Computed values

crystal & space group & system & method & remark & substitutional energy [eV] \\
\hline
Al1 Ca3 Na3 P4 & P6$_{3}$mc & $\mathrm{Sb_{P}}$ (4-fold site), 1 in 16 & r2SCAN+rVV10 & - & 0.51 \\
Au4 Sc1 V1 & P4/mmm & $\mathrm{Zn_{Au}}$ (next to 5 Au, 4 Sc and 1 V), 1 in 16 & r2SCAN & - & 0.53 \\
Ag1 Cu1 Ge1 Hg1 Te4 & I-4 & $\mathrm{Na_{Hg}}$, 1 in 5 & vdW-DF-C09 & doubtful: it includes the strain energy of another functional's geometry & -0.73 \\
Sc4AgCu & P4/mmm & Au substituting for Cu, 1 in 4 & MACE-MPA-0 (machine-learned potential) & - & -1.01 \\